Relaxed structures from a DFT study of SiHCl3 adsorbed on hydroxylated wurtzite ZnO(0001), with 5.6 bridging OH per nm²

They can include metastable forms and reference structures, such as a clean host or a free molecule. Learned potentials proposed many of the starting structures, and made any amorphous part.

A slab (Cl3H13O54SiZn48), relaxed in r2SCAN+rVV10 with the first 54 atoms held:
119
Lattice="11.174 0 0 -5.587 9.677 0 0 0 33" pbc="T T F"
H 0.863 1.576 5
H 6.45 1.576 5
H 0.863 4.802 5
H 6.45 4.801 5
H 0.863 8.027 5
H 6.45 8.027 5
O 0.86 1.577 5.964
O 6.447 1.577 5.964
O 3.672 3.197 5.997
O 9.259 3.197 5.997
O 0.86 4.803 5.964
O 6.447 4.803 5.964
O -1.915 6.423 5.997
O 3.672 6.423 5.997
O 0.86 8.028 5.964
O 6.447 8.029 5.964
O -1.915 9.648 5.997
O 3.672 9.649 5.997
Zn 4.475 1.585 6.592
Zn 10.062 1.585 6.592
Zn 1.898 3.19 6.626
Zn 7.486 3.19 6.626
Zn -1.112 4.81 6.592
Zn 4.475 4.81 6.592
Zn -3.688 6.416 6.626
Zn 1.899 6.416 6.626
Zn -1.112 8.036 6.592
Zn 4.475 8.036 6.592
Zn -3.688 9.642 6.626
Zn 1.898 9.642 6.626
O 4.606 1.587 8.586
O 10.193 1.587 8.586
O 1.752 3.179 8.559
O 7.339 3.179 8.559
O -0.981 4.812 8.586
O 4.606 4.812 8.586
O 1.752 6.405 8.559
O 7.339 6.405 8.559
O -0.981 8.038 8.586
O 4.606 8.038 8.586
O -3.836 9.63 8.559
O 1.752 9.63 8.559
Zn 3.638 3.2 9.166
Zn 9.225 3.2 9.166
Zn -1.949 6.425 9.166
Zn 3.638 6.425 9.166
Zn -1.949 9.651 9.166
Zn 3.638 9.651 9.166
Zn 0.864 1.565 9.272
Zn 6.451 1.565 9.272
Zn 0.864 4.791 9.272
Zn 6.451 4.79 9.272
Zn 0.864 8.016 9.272
Zn 6.451 8.016 9.272
O 3.618 3.232 11.122
O 9.232 3.177 11.139
O -1.958 6.381 11.136
O 3.631 6.439 11.129
O -1.985 9.656 11.141
O 6.415 1.54 11.202
O 0.893 4.816 11.197
O 6.484 4.789 11.201
O 0.836 8.078 11.194
O 3.61 9.643 11.18
O 0.866 1.579 11.268
O 6.46 7.993 11.265
Zn 4.587 4.823 11.743
Zn -1.048 8.019 11.74
Zn 4.531 1.616 11.77
Zn 10.129 1.575 11.807
Zn 7.372 3.141 11.809
Zn -0.986 4.789 11.774
Zn 1.775 6.466 11.809
Zn 4.546 8.027 11.809
Zn 1.82 3.236 11.898
Zn 7.417 6.358 11.918
Zn -3.788 9.621 11.874
Zn 1.763 9.646 11.946
O 4.394 1.697 13.695
O 7.384 3.022 13.735
O -0.869 4.703 13.708
O 4.693 4.913 13.664
O 1.757 6.628 13.723
O -1.17 7.989 13.664
O 10.146 1.574 13.824
O 4.558 8.012 13.802
O 1.8 3.257 13.872
O 7.456 6.285 13.922
O -3.82 9.607 13.935
O 1.731 9.67 13.917
Zn 0.862 1.631 14.203
Zn 9.212 3.232 14.334
Zn 3.589 6.371 14.325
Zn 6.449 7.897 14.301
Zn -1.874 9.672 14.327
Zn 3.596 9.625 14.423
Zn 3.713 3.405 14.549
Zn 6.477 4.611 14.483
Zn -1.785 6.28 14.468
Zn 6.207 1.581 14.557
Zn 0.957 5 14.562
Zn 0.633 8.085 14.553
O 5.475 3.22 15.692
O 2.801 5.004 15.679
O -0.111 6.455 15.694
O -0.334 9.668 15.693
Cl 8.54 4.389 16.33
O 5.828 7.53 16.259
H 5.143 8.243 16.42
O 4.114 9.521 16.352
H 5.592 3.295 16.643
H 2.868 5.106 16.632
H -0.242 6.364 16.641
H -0.434 9.675 16.648
Cl 0.604 2.052 16.784
H 6.394 7.485 17.037
Si 10.136 0.886 17.45
H 9.138 1.861 17.904
Cl 5.302 9.589 19.105

A slab (Cl3H13O54SiZn48), relaxed in r2SCAN+rVV10 with the first 54 atoms held:
119
Lattice="11.174 0 0 -5.587 9.677 0 0 0 33" pbc="T T F"
H 0.863 1.576 5
H 6.45 1.576 5
H 0.863 4.802 5
H 6.45 4.801 5
H 0.863 8.027 5
H 6.45 8.027 5
O 0.86 1.577 5.964
O 6.447 1.577 5.964
O 3.672 3.197 5.997
O 9.259 3.197 5.997
O 0.86 4.803 5.964
O 6.447 4.803 5.964
O -1.915 6.423 5.997
O 3.672 6.423 5.997
O 0.86 8.028 5.964
O 6.447 8.029 5.964
O -1.915 9.648 5.997
O 3.672 9.649 5.997
Zn 4.475 1.585 6.592
Zn 10.062 1.585 6.592
Zn 1.898 3.19 6.626
Zn 7.486 3.19 6.626
Zn -1.112 4.81 6.592
Zn 4.475 4.81 6.592
Zn -3.688 6.416 6.626
Zn 1.899 6.416 6.626
Zn -1.112 8.036 6.592
Zn 4.475 8.036 6.592
Zn -3.688 9.642 6.626
Zn 1.898 9.642 6.626
O 4.606 1.587 8.586
O 10.193 1.587 8.586
O 1.752 3.179 8.559
O 7.339 3.179 8.559
O -0.981 4.812 8.586
O 4.606 4.812 8.586
O 1.752 6.405 8.559
O 7.339 6.405 8.559
O -0.981 8.038 8.586
O 4.606 8.038 8.586
O -3.836 9.63 8.559
O 1.752 9.63 8.559
Zn 3.638 3.2 9.166
Zn 9.225 3.2 9.166
Zn -1.949 6.425 9.166
Zn 3.638 6.425 9.166
Zn -1.949 9.651 9.166
Zn 3.638 9.651 9.166
Zn 0.864 1.565 9.272
Zn 6.451 1.565 9.272
Zn 0.864 4.791 9.272
Zn 6.451 4.79 9.272
Zn 0.864 8.016 9.272
Zn 6.451 8.016 9.272
O 3.626 3.162 11.129
O 9.198 3.217 11.128
O -2 6.439 11.133
O 3.585 6.407 11.129
O -2.011 9.667 11.131
O 3.576 9.657 11.133
O 0.86 1.571 11.207
O 6.471 1.579 11.243
O 0.892 4.782 11.236
O 6.473 4.812 11.223
O 0.894 8.018 11.242
O 6.444 8.002 11.215
Zn 10.136 1.589 11.712
Zn -1.027 4.834 11.695
Zn 4.562 4.794 11.696
Zn 4.539 8.035 11.693
Zn -1.034 8.057 11.677
Zn 4.569 1.562 11.773
Zn 1.816 3.144 11.902
Zn 7.388 3.208 11.918
Zn 1.792 6.394 11.934
Zn -3.845 9.626 11.899
Zn 7.366 6.419 11.965
Zn 1.78 9.646 11.96
O 10.104 1.619 13.638
O 4.52 4.783 13.616
O -1.004 4.913 13.639
O 4.453 8.04 13.614
O -1.032 8.13 13.603
O 4.587 1.505 13.731
O 1.865 3.091 13.878
O 7.459 3.257 13.901
O -3.915 9.606 13.86
O 1.78 6.343 13.987
O 7.393 6.44 13.96
O 1.752 9.645 13.991
Zn -1.826 3.269 14.322
Zn 3.72 6.396 14.33
Zn -1.871 6.509 14.332
Zn -2.043 9.651 14.289
Zn 9.28 0 14.352
Zn 3.758 3.159 14.408
Zn 0.79 4.656 14.383
Zn 0.731 7.977 14.449
Zn 6.383 1.702 14.535
Zn 0.688 1.544 14.613
Zn 6.279 4.844 14.58
Zn 6.209 8.037 14.586
O -0.234 3.324 15.659
O 5.423 3.261 15.651
O 5.275 6.454 15.687
O 5.241 9.669 15.7
O -0.556 7.027 15.85
H -1.297 8.362 16.275
O -1.837 9.221 16.278
H 5.357 3.23 16.616
H -0.269 3.319 16.619
H 5.171 6.442 16.642
H -0.287 6.474 16.589
H 10.745 0.007 16.657
Cl 2.534 1.886 16.811
Cl 6.324 0.342 16.906
Si 4.193 0.639 17.509
Cl 4.879 2.366 18.675
H -1.709 9.504 18.694

A slab (Cl3H13O54SiZn48), relaxed in r2SCAN+rVV10 with the first 54 atoms held:
119
Lattice="11.174 0 0 -5.587 9.677 0 0 0 33" pbc="T T F"
H 0.863 1.576 5
H 6.45 1.576 5
H 0.863 4.802 5
H 6.45 4.801 5
H 0.863 8.027 5
H 6.45 8.027 5
O 0.86 1.577 5.964
O 6.447 1.577 5.964
O 3.672 3.197 5.997
O 9.259 3.197 5.997
O 0.86 4.803 5.964
O 6.447 4.803 5.964
O -1.915 6.423 5.997
O 3.672 6.423 5.997
O 0.86 8.028 5.964
O 6.447 8.029 5.964
O -1.915 9.648 5.997
O 3.672 9.649 5.997
Zn 4.475 1.585 6.592
Zn 10.062 1.585 6.592
Zn 1.898 3.19 6.626
Zn 7.486 3.19 6.626
Zn -1.112 4.81 6.592
Zn 4.475 4.81 6.592
Zn -3.688 6.416 6.626
Zn 1.899 6.416 6.626
Zn -1.112 8.036 6.592
Zn 4.475 8.036 6.592
Zn -3.688 9.642 6.626
Zn 1.898 9.642 6.626
O 4.606 1.587 8.586
O 10.193 1.587 8.586
O 1.752 3.179 8.559
O 7.339 3.179 8.559
O -0.981 4.812 8.586
O 4.606 4.812 8.586
O 1.752 6.405 8.559
O 7.339 6.405 8.559
O -0.981 8.038 8.586
O 4.606 8.038 8.586
O -3.836 9.63 8.559
O 1.752 9.63 8.559
Zn 3.638 3.2 9.166
Zn 9.225 3.2 9.166
Zn -1.949 6.425 9.166
Zn 3.638 6.425 9.166
Zn -1.949 9.651 9.166
Zn 3.638 9.651 9.166
Zn 0.864 1.565 9.272
Zn 6.451 1.565 9.272
Zn 0.864 4.791 9.272
Zn 6.451 4.79 9.272
Zn 0.864 8.016 9.272
Zn 6.451 8.016 9.272
O 3.597 3.161 11.139
O 9.183 3.197 11.113
O -1.995 6.432 11.136
O 3.576 6.401 11.126
O -1.994 9.62 11.149
O 3.594 9.641 11.119
O 0.888 1.593 11.216
O 6.458 1.608 11.232
O 0.897 4.784 11.224
O 6.468 4.831 11.22
O 6.449 8.008 11.22
O 0.888 8.03 11.258
Zn 4.551 1.558 11.735
Zn 10.15 1.583 11.67
Zn -1.021 4.811 11.672
Zn 4.556 4.79 11.685
Zn 4.541 8.015 11.694
Zn -1.026 8.015 11.754
Zn 7.381 0.003 11.903
Zn 7.383 3.232 11.911
Zn 1.783 6.384 11.947
Zn -3.843 9.634 11.896
Zn 1.795 3.183 11.98
Zn 7.376 6.425 11.976
O 10.117 1.57 13.586
O -1.026 4.801 13.584
O 4.523 4.76 13.605
O 4.455 8 13.616
O 4.561 1.46 13.692
O -0.991 8.007 13.724
O 7.388 0.094 13.919
O 7.434 3.295 13.898
O -3.887 9.621 13.872
O 1.829 3.165 13.98
O 1.768 6.365 13.975
O 7.398 6.451 13.969
Zn -2.004 9.568 14.237
Zn 9.33 3.191 14.293
Zn 3.697 6.36 14.336
Zn 3.724 9.651 14.329
Zn 3.737 3.137 14.37
Zn -1.872 6.37 14.405
Zn 0.876 8.09 14.35
Zn 6.356 1.741 14.481
Zn 0.672 1.559 14.574
Zn 0.659 4.754 14.609
Zn 6.259 4.844 14.588
Zn 6.213 8.018 14.583
O 5.348 3.177 15.638
O -0.304 3.11 15.688
O 5.265 6.393 15.685
O 5.276 9.612 15.688
O -0.589 6.055 15.945
O 0.541 8.271 16.318
H 0.053 7.382 16.426
H 6.631 0.789 16.458
H -0.402 3.028 16.641
H 5.286 2.985 16.589
H 5.156 6.345 16.639
H 5.156 9.581 16.642
H -0.916 5.516 16.671
Cl -1.981 9.55 16.689
Si 0.139 9.603 17.299
Cl 5.296 1.799 18.449
Cl 0.496 8.567 19.066

A slab (Cl3H13O54SiZn48), relaxed in r2SCAN+rVV10 with the first 54 atoms held:
119
Lattice="11.174 0 0 -5.587 9.677 0 0 0 33" pbc="T T F"
H 0.863 1.576 5
H 6.45 1.576 5
H 0.863 4.802 5
H 6.45 4.801 5
H 0.863 8.027 5
H 6.45 8.027 5
O 0.86 1.577 5.964
O 6.447 1.577 5.964
O 3.672 3.197 5.997
O 9.259 3.197 5.997
O 0.86 4.803 5.964
O 6.447 4.803 5.964
O -1.915 6.423 5.997
O 3.672 6.423 5.997
O 0.86 8.028 5.964
O 6.447 8.029 5.964
O -1.915 9.648 5.997
O 3.672 9.649 5.997
Zn 4.475 1.585 6.592
Zn 10.062 1.585 6.592
Zn 1.898 3.19 6.626
Zn 7.486 3.19 6.626
Zn -1.112 4.81 6.592
Zn 4.475 4.81 6.592
Zn -3.688 6.416 6.626
Zn 1.899 6.416 6.626
Zn -1.112 8.036 6.592
Zn 4.475 8.036 6.592
Zn -3.688 9.642 6.626
Zn 1.898 9.642 6.626
O 4.606 1.587 8.586
O 10.193 1.587 8.586
O 1.752 3.179 8.559
O 7.339 3.179 8.559
O -0.981 4.812 8.586
O 4.606 4.812 8.586
O 1.752 6.405 8.559
O 7.339 6.405 8.559
O -0.981 8.038 8.586
O 4.606 8.038 8.586
O -3.836 9.63 8.559
O 1.752 9.63 8.559
Zn 3.638 3.2 9.166
Zn 9.225 3.2 9.166
Zn -1.949 6.425 9.166
Zn 3.638 6.425 9.166
Zn -1.949 9.651 9.166
Zn 3.638 9.651 9.166
Zn 0.864 1.565 9.272
Zn 6.451 1.565 9.272
Zn 0.864 4.791 9.272
Zn 6.451 4.79 9.272
Zn 0.864 8.016 9.272
Zn 6.451 8.016 9.272
O 3.597 0 11.145
O 3.602 3.168 11.126
O 9.172 3.21 11.134
O 3.62 6.384 11.127
O -1.965 6.456 11.133
O 3.59 9.623 11.129
O 0.835 1.56 11.201
O 0.868 4.794 11.204
O 6.49 4.822 11.239
O 0.889 7.993 11.239
O 6.459 8.03 11.214
O 6.478 1.575 11.263
Zn 10.115 1.579 11.707
Zn -1.03 4.82 11.711
Zn 4.569 4.769 11.711
Zn 4.557 8.012 11.713
Zn -1.023 8.072 11.726
Zn 4.564 1.592 11.787
Zn 1.765 3.166 11.875
Zn 7.38 3.209 11.949
Zn 1.815 6.362 11.913
Zn 7.402 6.455 11.917
Zn 1.793 9.608 11.925
Zn -3.826 9.651 11.912
O 9.998 1.576 13.629
O 4.602 4.669 13.643
O -1.057 4.868 13.637
O 4.515 7.958 13.639
O 4.597 1.612 13.749
O -1.002 8.178 13.677
O 1.711 3.125 13.806
O 1.878 6.275 13.905
O -3.706 6.539 13.912
O 1.79 9.525 13.948
O -3.874 9.672 13.88
O 7.375 3.272 14.001
Zn 3.588 0.034 14.33
Zn -1.802 6.512 14.347
Zn 6.439 1.553 14.428
Zn -1.858 3.243 14.37
Zn 3.58 3.174 14.391
Zn 6.382 4.952 14.421
Zn 3.778 6.298 14.359
Zn 0.805 7.864 14.409
Zn 3.717 9.59 14.36
Zn 0.616 1.589 14.544
Zn 0.723 4.728 14.577
Zn 6.266 8.067 14.585
O -0.262 3.226 15.655
O 5.397 6.303 15.662
O -0.199 6.548 15.664
O 5.295 9.616 15.681
O 3.811 0.251 16.36
O 6.208 1.278 16.351
H 4.756 0.578 16.464
H -0.364 3.207 16.611
Cl 3.339 3.471 16.62
H 5.249 6.09 16.589
H -0.276 6.675 16.615
H 5.136 9.645 16.629
H 3.31 1.03 16.658
H 6.732 3.696 17.112
Si 6.765 2.257 17.462
Cl 8.786 1.852 17.778
Cl 5.831 2.002 19.257

A slab (Cl3H13O54SiZn48), relaxed in r2SCAN+rVV10 with the first 54 atoms held:
119
Lattice="11.174 0 0 -5.587 9.677 0 0 0 33" pbc="T T F"
H 0.863 1.576 5
H 6.45 1.576 5
H 0.863 4.802 5
H 6.45 4.801 5
H 0.863 8.027 5
H 6.45 8.027 5
O 0.86 1.577 5.964
O 6.447 1.577 5.964
O 3.672 3.197 5.997
O 9.259 3.197 5.997
O 0.86 4.803 5.964
O 6.447 4.803 5.964
O -1.915 6.423 5.997
O 3.672 6.423 5.997
O 0.86 8.028 5.964
O 6.447 8.029 5.964
O -1.915 9.648 5.997
O 3.672 9.649 5.997
Zn 4.475 1.585 6.592
Zn 10.062 1.585 6.592
Zn 1.898 3.19 6.626
Zn 7.486 3.19 6.626
Zn -1.112 4.81 6.592
Zn 4.475 4.81 6.592
Zn -3.688 6.416 6.626
Zn 1.899 6.416 6.626
Zn -1.112 8.036 6.592
Zn 4.475 8.036 6.592
Zn -3.688 9.642 6.626
Zn 1.898 9.642 6.626
O 4.606 1.587 8.586
O 10.193 1.587 8.586
O 1.752 3.179 8.559
O 7.339 3.179 8.559
O -0.981 4.812 8.586
O 4.606 4.812 8.586
O 1.752 6.405 8.559
O 7.339 6.405 8.559
O -0.981 8.038 8.586
O 4.606 8.038 8.586
O -3.836 9.63 8.559
O 1.752 9.63 8.559
Zn 3.638 3.2 9.166
Zn 9.225 3.2 9.166
Zn -1.949 6.425 9.166
Zn 3.638 6.425 9.166
Zn -1.949 9.651 9.166
Zn 3.638 9.651 9.166
Zn 0.864 1.565 9.272
Zn 6.451 1.565 9.272
Zn 0.864 4.791 9.272
Zn 6.451 4.79 9.272
Zn 0.864 8.016 9.272
Zn 6.451 8.016 9.272
O 3.588 3.209 11.128
O 9.182 3.157 11.15
O -1.969 6.379 11.135
O 3.621 6.454 11.128
O -1.996 9.625 11.127
O 3.601 9.664 11.132
O 6.425 1.593 11.205
O 0.883 4.837 11.24
O 6.465 4.792 11.216
O 0.867 8.035 11.204
O 6.482 7.995 11.232
O 0.883 1.579 11.256
Zn 4.529 1.577 11.708
Zn -1.03 4.763 11.73
Zn 4.559 4.823 11.7
Zn -1.031 8.014 11.709
Zn 4.571 8.066 11.729
Zn 10.148 1.564 11.792
Zn 1.789 3.219 11.915
Zn 7.35 3.175 11.929
Zn 7.398 6.374 11.925
Zn 1.815 6.467 11.908
Zn -3.798 9.614 11.919
Zn 1.763 9.661 11.88
O 4.41 1.57 13.631
O 4.514 4.862 13.624
O -1.057 7.962 13.635
O -1.01 4.655 13.685
O 4.607 8.157 13.666
O 7.29 0.026 13.816
O 10.187 1.534 13.76
O 7.31 3.155 13.905
O 1.779 3.305 13.939
O 7.463 6.294 13.92
O 1.877 6.555 13.9
O -3.801 9.555 13.929
Zn 9.189 3.113 14.35
Zn 3.707 3.238 14.336
Zn 0.866 1.575 14.398
Zn 0.802 4.972 14.393
Zn -1.811 6.325 14.352
Zn 3.774 6.52 14.355
Zn -1.88 9.577 14.361
Zn 3.575 9.648 14.399
Zn 6.39 7.884 14.463
Zn 6.195 1.563 14.555
Zn 6.257 4.762 14.585
Zn 0.712 8.104 14.577
O 5.265 3.202 15.686
O -0.198 6.299 15.663
O 5.369 6.469 15.657
O -0.297 9.623 15.671
O 0.799 1.788 16.345
O 9.513 2.83 16.374
H -0.719 2.52 16.467
H 5.146 3.205 16.64
H -0.278 6.183 16.614
H 5.259 6.68 16.59
Cl 3.296 9.386 16.634
H -0.359 9.6 16.631
H 9.03 2.027 16.652
Cl -3.669 8.685 17.029
Si 1.617 1.05 17.471
H 2.995 1.55 17.657
Cl 0.681 1.096 19.283

A slab (Cl3H13O54SiZn48), relaxed in r2SCAN+rVV10 with the first 54 atoms held:
119
Lattice="11.174 0 0 -5.587 9.677 0 0 0 33" pbc="T T F"
H 0.863 1.576 5
H 6.45 1.576 5
H 0.863 4.802 5
H 6.45 4.801 5
H 0.863 8.027 5
H 6.45 8.027 5
O 0.86 1.577 5.964
O 6.447 1.577 5.964
O 3.672 3.197 5.997
O 9.259 3.197 5.997
O 0.86 4.803 5.964
O 6.447 4.803 5.964
O -1.915 6.423 5.997
O 3.672 6.423 5.997
O 0.86 8.028 5.964
O 6.447 8.029 5.964
O -1.915 9.648 5.997
O 3.672 9.649 5.997
Zn 4.475 1.585 6.592
Zn 10.062 1.585 6.592
Zn 1.898 3.19 6.626
Zn 7.486 3.19 6.626
Zn -1.112 4.81 6.592
Zn 4.475 4.81 6.592
Zn -3.688 6.416 6.626
Zn 1.899 6.416 6.626
Zn -1.112 8.036 6.592
Zn 4.475 8.036 6.592
Zn -3.688 9.642 6.626
Zn 1.898 9.642 6.626
O 4.606 1.587 8.586
O 10.193 1.587 8.586
O 1.752 3.179 8.559
O 7.339 3.179 8.559
O -0.981 4.812 8.586
O 4.606 4.812 8.586
O 1.752 6.405 8.559
O 7.339 6.405 8.559
O -0.981 8.038 8.586
O 4.606 8.038 8.586
O -3.836 9.63 8.559
O 1.752 9.63 8.559
Zn 3.638 3.2 9.166
Zn 9.225 3.2 9.166
Zn -1.949 6.425 9.166
Zn 3.638 6.425 9.166
Zn -1.949 9.651 9.166
Zn 3.638 9.651 9.166
Zn 0.864 1.565 9.272
Zn 6.451 1.565 9.272
Zn 0.864 4.791 9.272
Zn 6.451 4.79 9.272
Zn 0.864 8.016 9.272
Zn 6.451 8.016 9.272
O 3.619 3.197 11.148
O 3.601 6.396 11.135
O -1.965 6.459 11.123
O 3.607 9.625 11.123
O -1.981 9.668 11.135
O 0.819 1.538 11.203
O 9.188 3.206 11.155
O 0.857 4.792 11.215
O 0.91 7.991 11.211
O 6.451 8.031 11.207
O 6.494 1.59 11.251
O 6.457 4.832 11.253
Zn 4.58 1.579 11.723
Zn -1.043 4.84 11.72
Zn 4.55 8.014 11.747
Zn -0.99 8.061 11.716
Zn 10.105 1.558 11.771
Zn 1.753 3.144 11.803
Zn 4.55 4.824 11.787
Zn 7.381 3.233 11.927
Zn 1.802 6.381 11.945
Zn 7.404 6.466 11.905
Zn -3.816 9.634 11.906
Zn 1.809 9.597 11.907
O -0.897 8.171 13.633
O 9.995 1.549 13.706
O 4.626 1.624 13.698
O -1.08 4.91 13.666
O 4.543 7.959 13.662
O 1.713 3.049 13.763
O 4.523 4.763 13.759
O 1.785 6.234 13.922
O -3.683 6.548 13.875
O 1.793 9.587 13.879
O -3.795 9.653 13.863
O 7.369 3.32 13.998
Zn 3.579 3.163 14.181
Zn 3.667 0.007 14.288
Zn 6.482 1.565 14.282
Zn -1.85 3.251 14.341
Zn 0.739 4.649 14.374
Zn 6.38 4.999 14.439
Zn -1.797 6.587 14.383
Zn 3.693 9.527 14.502
Zn 0.646 1.518 14.572
Zn 3.706 6.434 14.581
Zn 0.86 7.902 14.607
Zn 6.307 8.063 14.581
O -0.222 3.308 15.659
O 5.529 6.314 15.716
O 5.433 9.645 15.702
O -0.628 7.131 15.936
O 4.275 0.025 16.228
O 6.239 1.553 16.329
Cl 2.645 7.932 16.341
H -1.009 8.772 16.41
Cl 3.093 2.485 16.578
H -0.246 3.344 16.62
H 5.461 6.184 16.667
H -0.367 6.561 16.666
H 5.318 9.591 16.655
H 6.723 2.278 16.755
Si 4.814 1.327 17.222
Cl 5.493 3.185 18.397
H 4.757 0.592 18.493

A slab (H12O54Zn48), relaxed in r2SCAN+rVV10 with the first 54 atoms held:
114
Lattice="11.174 0 0 -5.587 9.677 0 0 0 29" pbc="T T F"
H 0.863 1.576 5
H 6.45 1.576 5
H 0.863 4.802 5
H 6.45 4.801 5
H 0.863 8.027 5
H 6.45 8.027 5
O 0.86 1.577 5.964
O 6.447 1.577 5.964
O 3.672 3.197 5.997
O 9.259 3.197 5.997
O 0.86 4.803 5.964
O 6.447 4.803 5.964
O -1.915 6.423 5.997
O 3.672 6.423 5.997
O 0.86 8.028 5.964
O 6.447 8.029 5.964
O -1.915 9.648 5.997
O 3.672 9.649 5.997
Zn 4.475 1.585 6.592
Zn 10.062 1.585 6.592
Zn 1.898 3.19 6.626
Zn 7.486 3.19 6.626
Zn -1.112 4.81 6.592
Zn 4.475 4.81 6.592
Zn -3.688 6.416 6.626
Zn 1.899 6.416 6.626
Zn -1.112 8.036 6.592
Zn 4.475 8.036 6.592
Zn -3.688 9.642 6.626
Zn 1.898 9.642 6.626
O 4.606 1.587 8.586
O 10.193 1.587 8.586
O 1.752 3.179 8.559
O 7.339 3.179 8.559
O -0.981 4.812 8.586
O 4.606 4.812 8.586
O 1.752 6.405 8.559
O 7.339 6.405 8.559
O -0.981 8.038 8.586
O 4.606 8.038 8.586
O -3.836 9.63 8.559
O 1.752 9.63 8.559
Zn 3.638 3.2 9.166
Zn 9.225 3.2 9.166
Zn -1.949 6.425 9.166
Zn 3.638 6.425 9.166
Zn -1.949 9.651 9.166
Zn 3.638 9.651 9.166
Zn 0.864 1.565 9.272
Zn 6.451 1.565 9.272
Zn 0.864 4.791 9.272
Zn 6.451 4.79 9.272
Zn 0.864 8.016 9.272
Zn 6.451 8.016 9.272
O 3.601 3.204 11.112
O 9.172 3.213 11.138
O -2.004 6.433 11.126
O 3.587 6.424 11.127
O -2.015 9.659 11.11
O 3.569 9.653 11.136
O 0.868 1.55 11.224
O 6.491 1.571 11.227
O 0.875 4.782 11.241
O 6.487 4.798 11.23
O 0.892 8.021 11.241
O 6.467 8.015 11.231
Zn 4.569 1.579 11.661
Zn 10.13 1.59 11.689
Zn -1.048 4.829 11.705
Zn 4.574 4.813 11.675
Zn 4.554 8.046 11.685
Zn -1.04 8.054 11.669
Zn 1.801 3.146 11.896
Zn 1.788 6.397 11.925
Zn 7.365 3.183 11.98
Zn 7.374 6.412 11.973
Zn -3.802 9.623 11.959
Zn 1.771 9.643 11.984
O 4.542 1.61 13.562
O 10.095 1.624 13.621
O 4.545 4.836 13.596
O -1.058 8.121 13.581
O 4.5 8.065 13.612
O -1.05 4.898 13.652
O 1.833 3.103 13.896
O 7.388 3.188 13.983
O 1.789 6.337 13.97
O 7.397 6.424 13.973
O -3.804 9.622 13.951
O 1.756 9.615 14.026
Zn 9.277 0.003 14.333
Zn 3.745 3.207 14.291
Zn -1.876 3.255 14.322
Zn 3.724 6.432 14.313
Zn 3.694 0.036 14.375
Zn 0.751 4.679 14.372
Zn -1.865 6.531 14.378
Zn 0.673 1.545 14.547
Zn 0.694 7.97 14.45
Zn 6.204 1.582 14.638
Zn 6.274 4.82 14.585
Zn 6.251 8.034 14.569
O 10.85 0.022 15.698
O -0.248 3.306 15.67
O 5.271 3.274 15.681
O 5.278 6.47 15.692
O -0.501 7.001 15.837
O 4.968 0.366 15.864
H -0.446 9.253 16.387
H -0.207 6.371 16.5
H 5.123 3.087 16.612
H -0.321 3.33 16.628
H 5.162 6.471 16.645
H 10.745 0.05 16.652

A slab (H12O54Zn48), relaxed in r2SCAN+rVV10 with the first 54 atoms held:
114
Lattice="11.174 0 0 -5.587 9.677 0 0 0 29" pbc="T T F"
H 0.863 1.576 5
H 6.45 1.576 5
H 0.863 4.802 5
H 6.45 4.801 5
H 0.863 8.027 5
H 6.45 8.027 5
O 0.86 1.577 5.964
O 6.447 1.577 5.964
O 3.672 3.197 5.997
O 9.259 3.197 5.997
O 0.86 4.803 5.964
O 6.447 4.803 5.964
O -1.915 6.423 5.997
O 3.672 6.423 5.997
O 0.86 8.028 5.964
O 6.447 8.029 5.964
O -1.915 9.648 5.997
O 3.672 9.649 5.997
Zn 4.475 1.585 6.592
Zn 10.062 1.585 6.592
Zn 1.898 3.19 6.626
Zn 7.486 3.19 6.626
Zn -1.112 4.81 6.592
Zn 4.475 4.81 6.592
Zn -3.688 6.416 6.626
Zn 1.899 6.416 6.626
Zn -1.112 8.036 6.592
Zn 4.475 8.036 6.592
Zn -3.688 9.642 6.626
Zn 1.898 9.642 6.626
O 4.606 1.587 8.586
O 10.193 1.587 8.586
O 1.752 3.179 8.559
O 7.339 3.179 8.559
O -0.981 4.812 8.586
O 4.606 4.812 8.586
O 1.752 6.405 8.559
O 7.339 6.405 8.559
O -0.981 8.038 8.586
O 4.606 8.038 8.586
O -3.836 9.63 8.559
O 1.752 9.63 8.559
Zn 3.638 3.2 9.166
Zn 9.225 3.2 9.166
Zn -1.949 6.425 9.166
Zn 3.638 6.425 9.166
Zn -1.949 9.651 9.166
Zn 3.638 9.651 9.166
Zn 0.864 1.565 9.272
Zn 6.451 1.565 9.272
Zn 0.864 4.791 9.272
Zn 6.451 4.79 9.272
Zn 0.864 8.016 9.272
Zn 6.451 8.016 9.272
O 3.561 3.189 11.145
O 9.148 3.179 11.103
O -1.996 6.403 11.12
O 3.593 6.43 11.132
O -1.975 9.617 11.131
O 3.614 9.662 11.129
O 0.894 1.574 11.248
O 6.445 1.581 11.218
O 0.898 4.809 11.24
O 6.45 4.815 11.223
O 0.891 8.05 11.234
O 6.478 8.001 11.225
Zn 4.542 1.577 11.699
Zn 10.141 1.614 11.713
Zn -1.041 4.778 11.671
Zn 4.546 4.802 11.696
Zn -1.025 7.994 11.709
Zn 4.569 8.041 11.692
Zn 7.392 0.001 11.916
Zn 7.353 3.198 11.93
Zn 1.79 6.437 11.93
Zn -3.787 9.608 11.905
Zn 1.764 3.195 11.985
Zn 7.389 6.395 11.972
O 4.47 1.546 13.632
O 10.144 1.67 13.64
O -1.047 4.677 13.565
O 4.462 4.802 13.627
O -1.015 7.909 13.647
O 4.554 8.072 13.624
O 7.441 0.059 13.914
O 7.278 3.199 13.888
O -3.742 9.553 13.907
O 7.424 6.373 13.964
O 1.802 6.509 13.958
O 1.717 3.193 14.075
Zn 9.352 0.034 14.321
Zn 3.725 6.457 14.32
Zn -1.834 9.547 14.301
Zn 0.744 1.462 14.421
Zn 3.679 3.176 14.356
Zn 9.172 3.199 14.446
Zn -1.83 6.279 14.408
Zn 0.765 8.144 14.441
Zn 0.682 4.907 14.474
Zn 6.239 1.611 14.551
Zn 6.239 4.796 14.559
Zn 6.306 7.976 14.558
O 10.959 0.067 15.671
O 5.246 3.171 15.707
O 5.302 6.434 15.678
O -0.227 9.555 15.653
O -0.421 5.947 15.827
O -1.515 3.417 16.277
H -0.804 5.206 16.341
H 10.827 0.288 16.597
H 5.201 6.453 16.633
H -0.325 9.409 16.598
H 5.13 3.151 16.66
H 9.021 3.098 16.918
